Computed values

Crystal  Space group  Functional  Lowest optical phonon at the zone centre (negative if imaginary) [cm⁻¹]
VNi2  Cmcm  r2SCAN  145.9